## ZrTeSe (P63mc)
HSE06 results
calculated band-gap energy: 0.2 eV

## Ac2MgRhO6 (P21/c)
HSE06 results
calculated band-gap energy: 1.4 eV